DFT results

tetragonal P42/nmc HfO2 with Si substituting 6.25% of the cations, polar-phase (111) in-plane lattice, ε_∥ = -2%, this phase in its lowest-energy epitaxial orientation, single quasirandom Hf30Si2O64 supercell by HSE06 on r2SCAN+rVV10 geometries (remark: the same calculation in r2SCAN+rVV10 missed its lab check; the tetragonal cell is distorted, and is tetragonal only on average) => film energy relative to the polar orthorhombic phase (Pca2_1) film -75.0 meV per formula unit
beta-trisilicon tetranitride, phosphorus on the silicon site neighboring a hydrogen interstitial defect (P_Si–H_i), charge +1, spin 1/2, about C1 symmetry, nucleus: N with 3 Si at 1.73 to 1.75 Å, 2.75 Å from the atom with the most spin by DD-PBE0 on HSE06 geometries (remark: this charge is never the stable one) => isotropic ¹⁴N hfcc 0.76 MHz, ¹⁴N anisotropic hyperfine constant b (A∥ = a + 2b) 0.83 MHz, ¹⁴N NQCC -2.38 MHz, Voronoi atomic spin population ρ 0.011 electrons